Simulation summary

PET-MAD-S 1.6 (machine-learned potential) predicts that SrPd4Ag in F-43m has a bulk modulus K of 104 GPa.
LAK gives RuTiAl intermetallic in I4mm (remark: doubtful: it includes the strain energy of another functional's geometry) an enthalpy of formation of -0.69 eV per atom.
HSE06 gives KCoSe₂ (potassium cobalt selenide) in R3m a computed VBM–CBM gap of 1.48 eV.
MACE-MPA-0 (machine-learned potential) predicts that Na₂SrSnBr₆ (sodium strontium tin bromide) in R3 has a volume of 34.4 Å³ per atom.
PBEsol gives Ti₂MoAu intermetallic in P4/mmm a direction-averaged ρλ of 10.38 10⁻¹⁶ Ω m², a basal-plane ρλ of 10.04 10⁻¹⁶ Ω m², a ρλ product along [001] of 11.12 10⁻¹⁶ Ω m², a νH of 0.375, a longitudinal sound velocity vl (polycrystalline) of 4.838 km s⁻¹ and a transverse sound velocity vt of the polycrystalline aggregate of 2.165 km s⁻¹.
HISS predicts that α-tin monosulfide in Pnma (uniaxially strained by +1% along [001]) has a computed minimum direct energy gap of 1.971 eV. Measurements on unstrained SnS (orthorhombic, Pnma) find a smallest direct gap of 1.3 eV (approximate).
PBEsol gives trigonal potassium hexahydridosilicate a volume of 11.9 Å³ per atom.
Stillinger-Weber (force field) predicts that HgZnTe2 in I-42d (at 4.5 GPa) has a volume of 28.5 Å³ per atom.